{"formula": "amorphous In-Ga oxide (In:Ga = 1:1)", "case": "O atom (bonded to 1 In and 2 Ga; 3.81 Å from the defect) at an O vacancy (charge +2; the missing O was bonded to 1 In and 2 Ga; nearest metals In at 2.2 Å, Ga at 2.4 Å, Ga at 2.8 Å, In at 2.9 Å and In at 3.4 Å)", "xc": "HSE06 on r²SCAN geometries", "remark": "such values missed their lab check; a learned potential made the glass; includes a lasting rearrangement of the glass", "nuclear quadrupole coupling constant C_Q of ¹⁷O [MHz]": -5.09}
{"formula": "amorphous In-Ga-Zn oxide (In:Ga:Zn = 10:1:1)", "case": "O atom (bonded to 3 In; 2.91 Å from the defect) at an O vacancy (charge +2; the missing O was bonded to 4 In; nearest metals In at 2.1 Å, In at 2.2 Å, In at 2.5 Å, In at 2.6 Å and Zn at 3.4 Å)", "xc": "LAK on r²SCAN geometries", "remark": "such values missed their lab check; a learned potential made the glass", "nuclear quadrupole coupling constant C_Q of ¹⁷O [MHz]": 3.03}
{"formula": "a-In–Ga–Zn–O with cation ratio In:Ga:Zn = 2:1:2", "case": "O atom (bonded to 2 Ga and 1 Zn; to 1 In, 2 Ga and 1 Zn without the defect; 3.30 Å from the defect) at interstitial H (charge -1; as a hydroxyl; nearest metals Zn at 2.3 Å, Zn at 2.4 Å, In at 2.4 Å, Zn at 2.5 Å and Ga at 3.3 Å)", "xc": "LAK on r²SCAN geometries", "remark": "such values missed their lab check; a learned potential made the glass; it may ionize in a larger cell; metals trap two of the electrons, and in HSE06 such forms are almost never as stable as charge +1", "nuclear quadrupole coupling constant C_Q of ¹⁷O [MHz]": 4.86}
{"formula": "amorphous indium zinc oxide with an atomic In:Zn ratio of 1:2", "case": "O atom (bonded to 2 In and 2 Zn; 2.72 Å from the defect) at two interstitial H from a split H2 (charge 0; as one H on metal and a hydroxyl; the metals nearest to either H are Zn at 1.6 Å, Zn at 2.4 Å, Zn at 2.4 Å, Zn at 2.5 Å and In at 2.6 Å)", "xc": "HSE06 on r²SCAN geometries", "remark": "such values missed their lab check; a learned potential made the glass", "nuclear quadrupole coupling constant C_Q of ¹⁷O [MHz]": 2.69}
{"formula": "a-InGaZnO4 obtained at a quenching rate of 3 K ps⁻¹", "case": "O atom (bonded to 2 In and 1 Ga; to 3 In and 1 Ga without the defect; 2.63 Å from the defect) at an O vacancy (charge +2; the missing O was bonded to 2 In, 1 Ga and 1 Zn; nearest metals Zn at 2.3 Å, Ga at 2.3 Å, In at 2.4 Å, In at 2.4 Å and Zn at 3.7 Å)", "xc": "HSE06 on r²SCAN geometries", "remark": "such values missed their lab check; a learned potential made the glass", "nuclear quadrupole coupling constant C_Q of ¹⁷O [MHz]": 3.65}
{"formula": "amorphous Ga-Zn oxide (Ga:Zn = 2:1)", "case": "O atom (bonded to 1 Ga and 2 Zn at 1.83 to 1.98 Å), defect-free, quenched sample 6", "xc": "HSE06 on r²SCAN geometries", "remark": "such values missed their lab check; a learned potential made the glass", "nuclear quadrupole coupling constant C_Q of ¹⁷O [MHz]": 5.48}
{"formula": "amorphous indium gallium oxide with an atomic In:Ga ratio of 2:1", "case": "O atom (bonded to 4 In at 2.11 to 2.18 Å) (the lower in coupling of 2 such), quenched structure 5, no defects", "xc": "HSE06 on r²SCAN geometries", "remark": "such values missed their lab check; a learned potential made the glass", "nuclear quadrupole coupling constant C_Q of ¹⁷O [MHz]": 1.96}
{"formula": "amorphous Ga-Zn oxide (Ga:Zn = 1:2)", "case": "O atom (bonded to 1 Ga and 2 Zn; 2.14 Å from the defect) at an O vacancy with one H 4.0 Å away (charge -1; as H on metal; the missing O was bonded to 1 Ga and 2 Zn; the metals nearest to the vacant site are Zn at 1.4 Å, Zn at 1.7 Å, Ga at 2.1 Å, Ga at 3.1 Å and Zn at 3.2 Å)", "xc": "DFT-r2SCAN", "remark": "such values missed their lab check; a learned potential made the glass; metals trap two of the electrons, and in HSE06 such forms are almost never as stable as charge +1", "nuclear quadrupole coupling constant C_Q of ¹⁷O [MHz]": 5.27, "electric field gradient asymmetry parameter": 0.03}
{"formula": "amorphous gallium zinc oxide with an atomic Ga:Zn ratio of 5:1", "case": "O atom (bonded to 3 Ga; 3.81 Å from the defect) at an O vacancy (charge +2; the missing O was bonded to 3 Ga; nearest metals Ga at 1.9 Å, Ga at 2.8 Å, Ga at 2.9 Å, Ga at 3.1 Å and Ga at 3.6 Å)", "xc": "DFT-r2SCAN", "remark": "such values missed their lab check; a learned potential made the glass; includes a lasting rearrangement of the glass", "nuclear quadrupole coupling constant C_Q of ¹⁷O [MHz]": 5.37, "electric field gradient asymmetry parameter": 0.26}
{"formula": "amorphous indium zinc oxide with an atomic In:Zn ratio of 5:1", "case": "O atom (bonded to 4 In at 2.13 to 2.40 Å) (the lower in coupling of 2 such), quenched structure 5, no defects", "xc": "DFT-r2SCAN", "remark": "such values missed their lab check; a learned potential made the glass", "nuclear quadrupole coupling constant C_Q of ¹⁷O [MHz]": 2.15, "electric field gradient asymmetry parameter": 0.30}
{"formula": "amorphous In-Ga-Zn oxide (In:Ga:Zn = 1:1:4)", "case": "O atom (bonded to 1 Ga and 3 Zn; 3.67 Å from the defect) at interstitial H (charge -1; as a hydroxyl; nearest metals Zn at 2.3 Å, Zn at 2.5 Å, Zn at 2.5 Å, Zn at 2.6 Å and Zn at 2.9 Å)", "xc": "LAK on r²SCAN geometries", "remark": "such values missed their lab check; a learned potential made the glass; metals trap two of the electrons, and in HSE06 such forms are almost never as stable as charge +1; includes a lasting rearrangement of the glass", "nuclear quadrupole coupling constant C_Q of ¹⁷O [MHz]": -1.86}
{"formula": "a-In–Ga–Zn–O with cation ratio In:Ga:Zn = 2:1:1", "case": "O atom (bonded to 2 In and 1 Zn; to 3 In and 1 Zn without the defect; 2.06 Å from the defect) at interstitial H (charge +1; as a hydroxyl; nearest metals Zn at 2.6 Å, In at 2.7 Å, In at 3.0 Å, In at 3.0 Å and In at 3.0 Å)", "xc": "HSE06 on r²SCAN geometries", "remark": "such values missed their lab check; a learned potential made the glass; includes a lasting rearrangement of the glass", "nuclear quadrupole coupling constant C_Q of ¹⁷O [MHz]": 2.74}